Computed values

vapor-phase HCl addition to WOF4 producing W(OH)ClF4 by PBE0-D3(BJ)//ωB97X-D3(BJ) (remark: not checked against measurements) -> ΔH‡(298 K) relative to separated reactants on the singlet surface 69.7 kJ mol⁻¹